DFT results

r²SCAN+rVV10 gives copper zinc silicon sulfide (#31) a density of 4.09 g/cm³, an energy above competing phases of -17 meV/atom and a cohesive energy of 4.05 eV/atom. Experiment gives Cu2ZnSiS4 (Pmn21) a density of 3.964 g/cm³ (orthorhombic, calculated from X-ray cell). DFT (r2SCAN) gives interstitial He in CaNi3ZnAl (P-6m2) a binding energy of one added He atom of -1.33 eV, a volume that one added He atom takes up of 4.1 Å³ and a change of the cell's net moment with one He atom added of 0.00 μB. DFT (r2SCAN) gives MgV2Ru3 (#123) a theoretical band gap of 0.00 eV. HSE06, as a correction to r²SCAN+rVV10 predicts that the (101) surface plane of In4Sb2Se9 (#11) has an ionisation energy by HSE06 of 5.40 eV and an electron affinity by HSE06 at the most stable face of 3.80 eV.